DFT results

Compound & Case & Method & Remark & Result \\
\hline
interstitial oxygen in amorphous indium gallium zinc oxide (In:Ga:Zn = 1:2:1) & site relaxing to an O–O peroxide dimer in the 0 charge state, with neighbors Ga at 1.89 Å and Zn at 2.09 Å on one end, Zn at 2.03 Å and In at 2.16 Å on the other & HISS & a learned potential made the glass; not checked against measurements, and a related check on crystals missed; a single hole may be bound too weakly; one site in one model; a lower form of another sort isn't counted & transition level below conduction band (0/-1) 0.53 eV; transition level below conduction band (-1/-2) 2.46 eV; transition level above valence band (0/-1) 3.27 eV; transition level above valence band (-1/-2) 1.34 eV \\
O at an interstitial site in low-density amorphous InGaZnO4, ρ = 4.75 g cm⁻³ & site forming a peroxide in charge state 0, one O bonded to Ga (1.91 Å) and Zn (2.03 Å), the other to Ga (1.89 Å) and Zn (2.20 Å) & HISS & a learned potential made the glass; not checked against measurements, and a related check on crystals missed; a single hole may be bound too weakly; one site in one model; a lower form of another sort isn't counted & transition level below conduction band (0/-1) 0.69 eV; transition level below conduction band (-1/-2) 1.93 eV; transition level above valence band (0/-1) 2.92 eV; transition level above valence band (-1/-2) 1.68 eV \\
O_i defect in amorphous Ga-Zn oxide, cation ratio Ga:Zn = 1:5 & site that at defect charge 0 hosts a peroxo group, with three O–Zn bonds of 2.01, 2.05 and 2.08 Å from one O and two of 2.00 and 2.14 Å from the other & HSE06 (relaxed in HSE06) & a learned potential made the glass; not checked against measurements, and a related check on crystals missed; one site in one model; includes a lasting rearrangement of the glass; a lower form of another sort isn't counted & transition level below conduction band (-1/-2) 1.74 eV; transition level above valence band (-1/-2) 0.85 eV \\
O_i defect in amorphous In-Ga oxide, cation ratio In:Ga = 2:1 & at a site where it rests at charge 0 as a peroxide ion, with O bonded to Ga at 2.14 Å, In at 2.24 Å, In at 2.44 Å, and O bonded to Ga at 2.05 Å, In at 2.23 Å, In at 2.40 Å, In at 2.63 Å & HSE06 (relaxed in HSE06) & a learned potential made the glass; not checked against measurements, and a related check on crystals missed; one site in one model & transition level below conduction band (0/-1) 1.03 eV; transition level below conduction band (-1/-2) 1.47 eV; transition level above valence band (0/-2) 1.34 eV; transition level above valence band (0/-1) 1.55 eV; transition level above valence band (-1/-2) 1.12 eV \\